* Ru₃CoW (Cm), uniaxial strain ∥ [001]: -0.5%: PET-OMAD-S (machine-learned potential) volume per atom 13.2 Å³ per atom
* AlAg₄Mg₃ (I4/mmm): SG4 volume per atom 17.1 Å³ per atom